- ordered In0.2Al0.8Sb in Cm, No. 8: DFT-PBEsol average volume per atom 30.2 Å³/atom
- MnRuNiAl in F-43m, +1.5% uniaxial strain along [001]: DFT-PBEsol average volume per atom 12.5 Å³/atom
- ordered SiTe1.5S0.5 in C2, No. 5: DFT-r2SCAN average volume per atom 31.7 Å³/atom
- Sr2Ag8ZnHg in P-6m2, No. 187: DFT (LDA) average volume per atom 20.2 Å³/atom
- Cu2HgTiSSe3 in Cm, No. 8: DFT-r2SCAN average volume per atom 22.5 Å³/atom
- Fe3Ni4Ga in P4/mmm: HISS (remark: doubtful: it relaxed to a cell whose proportions differ from the given one's by over 8%) average volume per atom 11.9 Å³/atom
- CaIrGe3 in I4mm, No. 107: SG4 average volume per atom 19.2 Å³/atom
- AgRhCu3 in P2/m, No. 10: PET-OMat-S (machine-learned potential) average volume per atom 13.6 Å³/atom
- RuGe in Pnma, No. 62: DFT-PBEsol average volume per atom 14.5 Å³/atom
- NaPS3 in Immm: DFT (LDA) average volume per atom 21.9 Å³/atom
- Sr4CoCuAg2N2 in I4/mmm, No. 139: DFT-HSE06 average volume per atom 22.0 Å³/atom
- TiIrCdAl in F-43m, No. 216: SCAN average volume per atom 15.4 Å³/atom